Q: What does r2SCAN meta-GGA give for PbLa₃Te₂ (Immm)?
A: The cell volume per atom is 35.3 Å³ per atom.

Q: What does r2SCAN+rVV10 give for CuIn₅Te₈ (C2)?
A: The formation energy per atom is -0.40 eV atom⁻¹.